Calculated properties

Task: estimate the r²SCAN result for the (150) surface of Sc2Cu5Ga3 (space group Cmc21).
Answer: surface energy per unit area 1.56 J m⁻²

Task: estimate the MPB, on r2SCAN with the gap of HSE06 result for lithium tantalate (LiTaO₃) (space group #62).
Answer: minimum pitch between two waveguides at 532 nm 765 nm

Q: What does r²SCAN give for the (111) surface of TiIrSi (space group Pnma)?
A: The surface energy per unit area is 2.39 J m⁻².

Q: What does Boltzmann equation in the hybrid HSE06 give for OsAl₃ (space group #136)?
A: The relative weight of the Wigner coherence term in κ_lat at 300 K (BTE with the HSE06 hybrid functional) is 1.68 %, the ratio of maximum to minimum directional lattice thermal conductivity at 300 K from the Boltzmann transport equation with HSE06 is 1.31, the lattice contribution to the thermal conductivity at 300 K, minimized over direction (Boltzmann equation, HSE06 hybrid functional) is 9.35 W/mK, the mean ratio of phonon linewidth to phonon frequency at 300 K from the Boltzmann equation with HSE06 force constants is 1.05 % and the average lattice thermal conductivity at 300 K (HSE06) is 11.28 W/mK.